## vapor-phase ligand metathesis of TiI4 with SiH2Cl2 giving TiHI3 and SiHCl2I
ωB97M-V//ωB97X-D3(BJ) results
κ_Eckart (highest TS, 100 °C): 1
κ_Eckart (highest TS, 200 °C): 1
κ_Eckart (highest TS, 300 °C): 1
κ_Eckart (highest TS, 400 °C): 1

## gas-phase reaction Al(CH3CH(CH3)O)(CH3)2 + Si(NH2)4 → Al(CH3)2(NH2) + Si(NH2)3(OCH(CH3)2), second reactant: a molecular model of an amino group; surface modeled: silicon nitride
ωB97M-V//ωB97X-D3(BJ) results
κ_Eckart (highest TS, 100 °C): 1
κ_Eckart (highest TS, 200 °C): 1
κ_Eckart (highest TS, 300 °C): 1
κ_Eckart (highest TS, 400 °C): 1

## gas-phase oxidative addition Rh(C2H4)2(acac) + H2O → RhH(C2H4)2(acac)(OH), acac: acetylacetonate
ωB97M-V//ωB97X-D3(BJ) results
κ_Eckart (highest TS, 100 °C): 4.5
κ_Eckart (highest TS, 200 °C): 2.4
κ_Eckart (highest TS, 300 °C): 1.8
κ_Eckart (highest TS, 400 °C): 1.5

## gas-phase reaction Si(CH3)3(N(CH3)2) + B(OH)(OSiH3)2 → Si(CH3)3(OB(OSiH3)2) + HN(CH3)2, second reactant: a molecular model of boron's hydroxyl; surface modeled: silica
ωB97M-V//ωB97X-D3(BJ) results
κ_Eckart (highest TS, 100 °C): 1
κ_Eckart (highest TS, 200 °C): 1
κ_Eckart (highest TS, 300 °C): 1
κ_Eckart (highest TS, 400 °C): 1

## silyl-transfer reaction MoBr4 + SiH4 → Mo(SiH3)Br3 + HBr in the gas phase
ωB97M-V//ωB97X-D3(BJ) results
κ_Eckart (highest TS, 100 °C): 1.2
κ_Eckart (highest TS, 200 °C): 1.1
κ_Eckart (highest TS, 300 °C): 1.1
κ_Eckart (highest TS, 400 °C): 1.1

## the gas-phase reaction HfCpCl3 + SiH3NHSiH3 → Hf(N(SiH3)2)Cl3 + CpH, second reactant: a molecular model of an imide bridge; surface modeled: silicon nitride
ωB97M-V//ωB97X-D3(BJ) results
remark: another of the model's groups binds in the highest saddle, which may lie too low
κ_Eckart (highest TS, 100 °C): 3.2
κ_Eckart (highest TS, 200 °C): 2
κ_Eckart (highest TS, 300 °C): 1.6
κ_Eckart (highest TS, 400 °C): 1.4

## gas-phase abstraction Ir(EtCp)(chd) + OH → Ir(cyclo[CH2CHCHCHCHCH])(EtCp) + H2O, chd: 1,3-cyclohexadiene
ωB97M-V//ωB97X-D3(BJ) results
κ_Eckart (highest TS, 100 °C): 1
κ_Eckart (highest TS, 200 °C): 1
κ_Eckart (highest TS, 300 °C): 1
κ_Eckart (highest TS, 400 °C): 1

## gas-phase reaction Ru(C2H5)Cp(CO) + SiH3OH → RuH(OSiH3)(C2H5)Cp(CO), second reactant: a molecular model of a lone silanol, in its smallest model; surface modeled: silica
ωB97M-V//ωB97X-D3(BJ) results
κ_Eckart (highest TS, 100 °C): 2.3
κ_Eckart (highest TS, 200 °C): 1.7
κ_Eckart (highest TS, 300 °C): 1.4
κ_Eckart (highest TS, 400 °C): 1.3